DFT results

When NaFeF3 [Cmcm] is calculated with GGA-PBEsol, the longest Fe bond length in the first coordination shell is 2.088 Å. When Pt$_{2}$Fe$_{2}$V [C2/m] (+2% uniaxial strain along [010]) is calculated with GGA-PBEsol (remark: doubtful), the longest Fe bond length in the first coordination shell is 2.712 Å and the ⟨ε$_{⊥}$⟩ is -0.788 %.